DFT results

Q: What does WC give for Ge substituting for Si (site 4 of 5) in RuNi4Si10 (R-3m) (10% Ge)?
A: The average DOS within approximately ±0.4 eV of the Fermi level is 0.286 states/eV per atom.